Computed values

Q: What does r2SCAN give for Ti₃BBi (Cmcm)?
A: The wavelength (dip in reflectance) is 430 nm and the reflectance (dip in reflectance) is 43 %.